DFT results

hybrid DFT (HSE06) run on Pb2Sn2Te2SSe [Cm] finished: energy of mixing from Pb2Sn2S3Se and Pb2Sn2Te3Se in the Cm structure = 15.59 meV/atom